DFT results

We ran DFT-r2SCAN on CdAlAsS (R3m, rhombohedral) and found that its conduction-band effective mass is 0.16 mₑ.
We ran HISS on NaAgHgSiTe4 (I-4, tetragonal) and found that its conduction-band effective mass is 0.15 mₑ.
When ordered YSc0.5In0.5N2 (I4/mmm, tetragonal) is calculated with DFT-r2SCAN, the conduction-band effective mass is 0.18 mₑ.
When InHgF3 (Pm-3m, cubic) is calculated with vdW-DF-cx, the conduction-band effective mass is 0.83 mₑ.
When LuGaAl2Se6 (R3m) is calculated with DFT-r2SCAN, the conduction-band effective mass is 0.21 mₑ.
We ran r2SCAN+rVV10 on ordered Ni2Sn0.5Si0.5O4 (F-43m, cubic) and found that its conduction-band effective mass is 0.35 mₑ.
When Rb2MgCl2Br2 (I4/mmm, tetragonal) is calculated with DFT-HSE06, the conduction-band effective mass is 0.37 mₑ.
We ran HISS on Pb3SnSe2S2 (C2/m, monoclinic) (remark: doubtful) and found that its conduction-band effective mass is 0.15 mₑ.